VLaGe3 [P63/mmc] / r2SCAN / bulk modulus B 90 GPa